DFT results

Task: estimate the DFT-PBE result for a sheet of BiNbSe4 (-0.75% uniaxial strain in its plane, at right angles to a shortest lattice vector).
Answer: work function 5.7 eV

Q: What does DFT (LDA) give for a 2D sheet of GeSb2Se4 (remark: doubtful)?
A: The work function is 5.8 eV.

Q: What does DFT-r2SCAN give for a sheet of ReSeTe?
A: The work function is 4.2 eV.

Q: What does DFT-PBE give for a 2D sheet of SnHfSe2S2 (-1.6% in-plane uniaxial strain perpendicular to the shortest lattice vector) (remark: doubtful)?
A: The work function is 6.0 eV.

Q: What does DFT-PBE give for a sheet of PbGeS2Se2 (+0.8% biaxial strain in its plane)?
A: The work function is 5.9 eV.

Q: What does DFT-PBEsol give for a sheet of TiMo2Se6?
A: The work function is 5.2 eV.

Task: estimate the DFT-r2SCAN result for a sheet of NbSe2 (-1.2% biaxial strain in its plane).
Answer: work function 5.7 eV

Q: What does DFT-r2SCAN give for a 2D sheet of ZrVSe4?
A: The work function is 5.8 eV.